Calculated properties

| Compound | Case | Functional | Remark | Forward barrier [eV] | Reverse barrier [eV] | Reaction energy (final less initial state) [eV] |
|---|---|---|---|---|---|---|
| a C dangling bond (backed by three Si) near the interface of SiO2 on the polar faces of 4H-SiC (model 3) | 0.8 Å into the 4H-SiC from interface 2, the C face, (000-1), of 4H-SiC against SiO2, total charge 0, reaction: C-H → bare C + H in a nearby bond | DFT-r2SCAN | one path at one site in one model; the bonds that change differ from those named; the same calculation in HSE06 missed its lab check | 3.58 | 0.34 | 3.24 |